1. the reaction CoCp2* → Co(cyclo[CCHCHCHCH])(Cp)* + H* on Co/Si-terminated CoSi(100) precovered with 1.9 (Cp) per nm², 1.56 nm² cell: RPBE//rev-vdW-DF2 (remark: any barrier to entering the layer is left out) transition-state energy referenced to the vapour-phase reactant 0.50 eV
2. thermal ALD of RuAl on the Al/Ru-terminated (110) surface of RuAl (first half-cycle Ru3(CO)12, second half-cycle AlH3(N(CH3)3)), doses: 10 Pa for 2 s then 100 Pa for 10 s, with 5 s purges: a mean-field microkinetic model on r2SCAN+rVV10//rev-vdW-DF2 (worse than guessing on published processes) (remark: this model missed its lab check; growth from the precursor alone may be false; the model has no sink for the precursor's carbon, so any that stays limits growth; the slab's lower magnetic state isn't used; the cycles deposit an excess of the co-reactant's metal, with solid Al2O3 favoured; the co-reactant alone keeps depositing its own metal) net Al atom uptake per ALD cycle at 100 °C 2.1e+06 atoms/nm², net Ru atom uptake per ALD cycle at 100 °C 0.00 atoms/nm²